Simulation summary

LAK predicts that δ-Ni₅Ga₃ (with b the longer of the a and b axes) (remark: not checked against measurements) has a ballistic conductance per area (across the (111) plane) of 0.574 ×10¹⁵ S/m² and a ballistic conductance per area (mean over all planes) of 0.568 ×10¹⁵ S/m².

TASK predicts that interstitial H near the interface of Hf0.5Zr0.5O2/SiO2 on Si(001) (1.0 Å into the Si from interface 1, the upper (001) face of Si against SiO2, bonded to 2 Si at charge +1, bonded to 1 Si at charge -1) (remark: one site in one model; not converged with the cell's size; its depth differs with its charge; the same calculation in HSE06 missed its lab check) has a transition level above valence band of Si (+1/-1) of 0.47 eV.

HISS gives a Ga dangling bond (backed by three As) with added F near the interface of Al2O3 on In0.5Ga0.5As(110) (0.8 Å into the In₀.₅Ga₀.₅As from interface 2, lower (110) face of In₀.₅Ga₀.₅As against Al₂O₃) (remark: one site in one model; the site was built around H, so may be tight; a lower structure may be missing; a nearby site is lower; a lower state of another sort isn't counted; not checked against measurements) a binding energy (positive if bound) relative to a free F atom (charge 0 before and after) of 5.38 eV, a binding energy (positive if bound) relative to a free F atom (Fermi level at the VBM of In0.5Ga0.5As) of 3.95 eV, a binding energy (positive if bound) relative to a free F atom (Fermi level at mid-gap of In0.5Ga0.5As) of 4.37 eV and a binding energy (positive if bound) relative to a free F atom (Fermi level at the CBM of In0.5Ga0.5As) of 4.79 eV.

transition-state theory on rev-vdW-DF2//r2SCAN+rVV10 gives MoO2Cl2 adsorbed on a full inhibitor layer of acetic acid (bound by AcOH → C2H3O* + O* + ½ H2; 3.9 per nm²) on clean molybdenum (110) surface (in-plane cell area 1.54 nm², pressure of the gas 10 Pa) (remark: not checked against measurements; with estimated vibrations) a log10 of the equilibrium fractional coverage by the intact molecule, ignoring reactions (400 °C) of -2.1.